Calculated properties

| crystal | space group | system | theory | remark | result |
|---|---|---|---|---|---|
| CsNaHgTe2 | No. 119 | Na_Hg^0 center, 45-atom simulation cell, with respect to the elemental phases | SevenNet-0 (machine-learned potential) | - | defect formation energy -1.01 eV |
| Ti2Mo3(11-20) surface | No. 166 | slab thickness = 6.6 Å | DFT (PBEsol) | - | work function 4.70 eV |
| NaSO2Br(010) surface | No. 11 | slab thickness = 5.5 Å | DFT (PBEsol) | - | surface energy 0.08 J/m² |
| indium monotelluride (InTe) | No. 140 | Gd_In center (4-fold site), 1 out of 16 | hybrid DFT (HSE06) | doubtful | net spin moment of the cell 7.236 μB; largest spin moment on one atom 7.099 μB |